Crystal & Symmetry & System & Method & Remark & Result \\
\hline
MnH2 & Pbcn & on the lattice of MgH2 & PBEsol+DMFT & - & largest screened d-shell local moment in the paramagnetic phase 3.767 Bohr magnetons; largest instantaneous d-shell magnetic moment 3.884 Bohr magnetons \\
As2 Ce1 K3 S8 & P2$_{1}$/c, no. 14 & using the K$_{3}$CeP$_{2}$S$_{8}$ cell parameters & HSE & - & net spin moment 0.07 μB per atom \\
ordered Ta$_{0.5}$Nb$_{0.5}$Pd$_{2}$ & Cmmm, no. 65 & (001) biaxial strain, ε = +2% & MACE-MPA-0 (machine-learned potential) & - & average volume per atom 16.8 Å³/atom \\
ordered Zr$_{0.5}$Ti$_{0.5}$Si$_{0.75}$Ge$_{0.25}$Te & C2, no. 5 & - & PET-MAD-S 1.6 (machine-learned potential) & doubtful: it relaxed to a cell whose proportions differ from the given one's by over 8% & average volume per atom 21.9 Å³/atom \\
Mo2 S2 Te4 W1 & P3m1, no. 156 & - & r²SCAN+D3(BJ) & - & E$_{form}$ -0.44 eV per atom \\
Co8 Mn4 Pb3 Sn1 & Pm$\bar{3}$m, no. 221 & - & GGA-PBEsol & - & average volume per atom 13.4 Å³/atom \\
AuC6F5 & Cmcm & - & PET-MAD-S 1.6+D3(BJ) (machine-learned potential) & without LO-TO splitting & highest-frequency Γ mode without LO–TO splitting 1609 cm⁻¹ \\
Bi4 Se7 Si1 & P$\bar{3}$m1, no. 164 & - & r²SCAN+rVV10 & - & average volume per atom 27.5 Å³/atom \\